First-principles data

| compound | system | method | remark | soft-mode frequency ω$_{s}$ in the b direction [cm⁻¹] | soft-mode fraction of the ionic dielectric tensor component ε$_{ion}$,aa | ratio of the soft-mode dielectric strength to the ionic permittivity along b |
|---|---|---|---|---|---|---|
| rutile TiO$_{2}$ supercell (16 formula units) containing 1 oxygen vacancy and 1 Be substituting for Ti | lowest arrangement found, stress-free, space group P1, the ideal rutile cell's axes a ≤ b | LDA | the same calculation in r2SCAN+rVV10 missed its lab check; the rutile cell is partly reconstructed; the rutile cell can't hold a distortion that may lower it; the cell is polar, so this may be a frozen ferroelectric's response; undoped rutile TiO2 comes out much too soft | 158 | 0.26 | 0.11 |